Simulation summary

compound	space group	system	functional	calculated VBM–CBM gap [eV]
AsOF	Cc	+1% biaxial strain in the (100) plane	HSE06+D3	5.56